When Sc$_2$BC$_2$ (I4/mmm, tetragonal) is calculated with DFT (r2SCAN), the volume is 12 Å³/atom.
When LiLa2BiI6 (Cm) is calculated with hybrid DFT (HSE06), the calculated least direct gap is 1.15 eV.